DFT results

formula; space group; functional; result; experimental value
Ba2RhPtBi4; Amm2, #38; r²SCAN+rVV10; "hyperbolic window width 0.00 eV; average interband ε₂ between 800 and 2500 nm 27"; -
RbLuP2S6; P-1, #2; DFT (r2SCAN); "magnitude of e²qQ/h at the Lu site 916 MHz; frequency of the uppermost Lu NQR line 190 MHz"; -
La2NiPtO6; C2/m; r²SCAN+U; ΔHf -2.45 eV/atom; -
Y2Ni3Ir; R-3m, #166; DFT (r2SCAN); average volume per atom 15.8 Å³/atom; -
Y3RhB7; Cmcm, #63; DFT (r2SCAN); "real part of the dielectric function at 633 nm 6.6; Im(ε) at 633 nm 13"; -
PdCu2Au; I4/mmm; DFT (r2SCAN); "unscreened plasma frequency 7.01 eV; rms band velocity at the Fermi level 10.2 ×10⁵ m/s; resistivity–mean free path product (ρλ) 10.4 ×10⁻¹⁶ Ω m²; min. plasma freq. 6.63 eV; Drude plasma energy (maximum over directions) 7.70 eV; resistivity–mean free path product along the best axis 8.66 ×10⁻¹⁶ Ω m²"; -
GdRh5; P6/mmm, #191; DFT (r2SCAN); density of electronic states at εF 1.16 per eV per atom; -
ScHfRh2; Fm-3m, #225; DFT (r2SCAN); "PDOS(EF) of scandium 3d orbitals per eV per atom of Sc 0.51; PDOS(EF) of hafnium 5d orbitals per eV per atom of Hf 0.75; PDOS(EF) of rhodium 4d orbitals per eV per atom of Rh 0.68"; -
CaMgPtSn; Amm2, #38; DFT (r2SCAN); "first-neighbor distance r(Mg–Pt) 2.75 Å; first-neighbor distance r(Pt–Sn) 2.75 Å; first-neighbor distance r(Ca–Pt) 2.92 Å"; -
VOF3; Pc; hybrid DFT (HSE06); theoretical band gap Eg 4.80 eV; -
Sr3Al3TaSi2O14; P321; DFT (r2SCAN); valence-band separation Ev1 − Ev2 0.03 eV; -
NpO2(NO3)2·3H2O; P-1; r²SCAN+rVV10; "energy above the ground-state hull 0.0 meV per atom; cohesive energy 4.20 eV/atom; mass density 3.60 g cm⁻³; formation energy E_f calculated with spin–orbit coupling (SOC) -1.209 eV/atom"; -
EuRu2P2; I4/mmm, #139; hybrid DFT (HSE06); theoretical band gap Eg 0.00 eV; -
KPbBiSe3; P21/m; r²SCAN + spin-orbit coupling; r2SCAN Eg w/ SOC 0.69 eV; KPbBiSe3 (cubic, Fm-3m): band gap = 0.58 eV
MoAs2O7; P21/c, #14; r²SCAN+U+rVV10 shifted to the HSE06 gap; "long-wavelength refractive index 1.98; electronic contribution to the dielectric constant 3.93; n at 589 nm 2.04; static electronic birefringence 0.062; birefringence at a wavelength of 589 nm 0.075; Vd 25"; -
YCu4In8; I4/mmm; DFT (r2SCAN); "4d orbital population per Y atom (occupied states) 2.3; normalized first moment of the occupied Y 4d projected density of states about EF -2.41 eV; 3d orbital population per Cu atom (occupied states) 9.7; normalized first moment of the occupied Cu 3d projected density of states about EF -3.56 eV; 5s orbital population per In atom (occupied states) 1.1; normalized first moment of the occupied In 5s projected density of states about EF -6.05 eV"; -